Simulation summary

crystal & system & theory & remark & ¹⁷O quadrupolar coupling constant C_Q [MHz] \\
\hline
amorphous phase of InGaZnO$_4$ (270 K/ps quench) & O atom (bonded to 1 In, 1 Ga and 1 Zn at 1.83 to 2.13 Å), defect-free, quenched sample 1 & LAK on r2SCAN geometries & such values missed their lab check; a learned potential made the glass & 4.88 \\